First-principles data

formula & space group & functional & calculated excess of the least direct gap over the band gap in TASK [eV] \\
\hline
BaCaMgP2 & Cmc21 & TASK & 0.16 \\
MoLu2O6 & C2/c & TASK & 0.00 \\